Simulation summary

At the PBEsol on HSE06 geometries level, an O vacancy (charge +2; 2.2 Å into the amorphous InGaZnO4 from the interface; nearest its centre are Zn at 2.0 Å, Ga at 2.0 Å and O at 2.1 Å) in a stack of all-amorphous SiO2-on-InGaZnO4 stack (remark: atoms' shifts narrowly missed their lab check; one small model of the interface; includes a wider rearrangement of the stack; an unsure alignment; the defect has rebonded away from its first site) shows a Zn 2p ΔBE due to the defect (initial state, single atom, r = 2.0 Å from the defect centre) of 0.14 eV, a Ga 2p ΔBE due to the defect (initial state, single atom, r = 2.0 Å from the defect centre) of 0.30 eV, an O 1s ΔBE due to the defect (initial state, single atom, r = 2.1 Å from the defect centre) of 0.48 eV, a Zn 2p ΔBE due to the defect (initial state, single atom, r = 2.3 Å from the defect centre) of 0.31 eV, a defect-induced ΔE_B(O 1s) (initial state, one atom 2.4 Å from the defect center, lower of 2 distinct values there) of 0.18 eV and a defect-induced initial-state O 1s binding-energy shift for one atom 2.4 Å from the defect center (higher-valued of 2 site types at that distance) of 0.63 eV.